Task: estimate the hybrid DFT (HSE06) result for a CoLa$_{2}$O$_{6}$Rh(11-20) slab in R-3, no. 148 (5.6-Å-thick slab).
Answer: E$_{vac}$ − E$_{VBM}$ 5.87 eV

Q: What does optPBE-vdW give for InRhCu10 in Cm (remark: doubtful: it includes the strain energy of another functional's geometry)?
A: The mixing energy relative to RhCu$_{5}$ and InCu$_{5}$ in the Amm2 structure is -45.86 meV/atom.

Q: What does PBE0 give for sodium lanthanum titanate in R3, no. 146?
A: The theoretical largest eigenvalue gap in the neighborhood of the Fermi level is 4.564 eV and the theoretical energy separation between the highest filled and lowest empty states is 4.564 eV.

Task: estimate the rev-vdW-DF2 result for Hf2S3Te in C2/m (remark: doubtful: the gap is so narrow that the bands may be crossed or inverted).
Answer: theoretical E$_{g}$ 0.06 eV

Q: What does DFT (PBEsol) give for C$_{5}$MoTa$_{2}$Zr$_{2}$ in Imm2, no. 44?
A: The theoretical E$_{g}$ is 0.00 eV.

Q: What does hybrid DFT (HSE06) give for a $\mathrm{Ge_{Sn}}$ center in antiperovskite OSnSr$_{3}$ (on 1 of 7 sublattice sites) (remark: doubtful: it includes the strain energy of another functional's geometry)?
A: The substitution energy E$_{sub}$ is 0.61 eV.

Q: What does DFT (PBEsol) give for a $\mathrm{Cd_{Ga}}$ center in AlGaSc in P-6m2, no. 187 (on 1 of 12 sublattice sites) (remark: doubtful)?
A: The DOS within ~0.4 eV of E$_{F}$ is 0.381 states/eV per atom.

Task: estimate the SG4 result for Sb$_{3}$SeTe in P2/m, no. 10.
Answer: DOS within ~0.4 eV of E$_{F}$ 0.475 states/eV per atom

Task: estimate the DFT (r2SCAN) result for a CaIr$_{2}$O$_{6}$(10-11) slab in P-31m, no. 162 (6.6-Å-thick slab) (remark: doubtful).
Answer: largest atomic spin magnetic moment 0.779 μB

Task: estimate the MACE-MPA-0 (machine-learned potential) result for Al$_{2}$B$_{3}$Ga$_{2}$InP$_{8}$ in P2, no. 3.
Answer: bulk modulus B 85 GPa

Task: estimate the MACE-MPA-0 (machine-learned potential) result for NiSn$_{5}$Y$_{3}$ in P-62m, no. 189.
Answer: average volume per atom 24.5 Å3/atom

Q: What does HISS give for the (110) surface of MgSnSb2 in I-42d (9.2 Å film)?
A: The electron affinity (EA) is 4.32 eV.

Q: What does DFT (LDA) give for Y2CN2O2 in P-3m1?
A: The theoretical largest eigenvalue gap in the neighborhood of the Fermi level is 3.680 eV and the theoretical energy separation between the highest filled and lowest empty states is 3.680 eV.

Task: estimate the PET-MAD-S 1.6+D3(BJ) (machine-learned potential) result for HfS$_{4}$Sn in Imma, no. 74.
Answer: bulk modulus B 46 GPa

Task: estimate the DFT (r2SCAN) result for a $\mathrm{Ir_{Ni}}$ center in hcp nickel in P6$_{3}$/mmc, no. 194 (on 1 of 36 sublattice sites).
Answer: lattice parameter a 2.456 Å, c 4.084 Å, mean distance between the dopant and its 12 nearest neighbours 2.499 Å and change in average atomic volume 1.298 %

Q: What does PET-MAD-S 1.6 (machine-learned potential) give for Ag substituting for Hf in rock-salt HfN in Fm-3m (1 in 27)?
A: The substitution energy E$_{sub}$ is 4.13 eV.

Q: What does hybrid DFT (HSE06) give for a cobalt diselenide(001) slab in Fd-3m, no. 227 (9.6-Å-thick slab)?
A: The WF is 5.74 eV.

Q: What does SCAN+rVV10 give for a $\mathrm{Sn_{Ti}}$ center in PdTe$_{4}$Ti in P-3m1, no. 164 (on 1 of 4 sublattice sites)?
A: The DOS within ~0.4 eV of E$_{F}$ is 0.402 states/eV per atom.

Q: What does MACE-MPA-0 (machine-learned potential) give for the (001) surface of La2Au4Ag3 in Fmmm (21.7 Å film)?
A: The E$_{surf}$ is 0.70 J/m2.

Task: estimate the HSE06+BSE result for GeMg$_{4}$O$_{8}$Si in F-43m, no. 216.
Answer: n$_{BSE}$(589 nm) 1.785

Q: What does hybrid DFT (HSE06) give for an Au$_{2}$Ga$_{2}$LaZn(11-20) slab in P-3m1, no. 164 (6.6-Å-thick slab) (remark: doubtful: it includes the strain energy of another functional's geometry)?
A: The E$_{surf}$ is 1.04 J/m2.

Q: What does WC give for BaCoS2O8 in C2/m?
A: The largest atomic spin magnetic moment is 2.579 μB.

Task: estimate the hybrid DFT (HSE06) result for a Cd$_{2}$Hg$_{2}$MgTe$_{5}$(010) slab in Imm2, no. 44 (9.2-Å-thick slab).
Answer: theoretical E$_{g}$ 1.82 eV

Q: What does DFT (PBEsol) give for RbSrCl3 in P4/mbm?
A: The average volume per atom is 32.8 Å3/atom.